Computed values

HfZrSSe3 (space group Cm, No. 8), 2D sheet, 2-layer stack / r2SCAN+D3(BJ) / theoretical direct gap E_g,dir 0.920 eV